Calculated properties

HSE run on Ag2SiS3 (C2/m) finished: computed band gap = 2.46 eV
DD-r2SCANH with spin-orbit coupling run on Ag8NbP7N16 (P-4) finished: computed band gap = 3.19 eV